compound	space group	system	theory	remark	result
orthorhombic ordered Cd₀.₂₅Hg₀.₇₅S₀.₅Te₀.₅	Amm2	neutral Hg_Cd, supercell size: 32 atoms	HSE	-	calculated electronic gap between occupied and empty levels 0.135 eV
monoclinic AlIn₂	C2/c	(001) facet, thickness t = 8.9 Å	HSE	doubtful: it includes the strain energy of another functional's geometry	surface energy per unit area 0.49 J m-2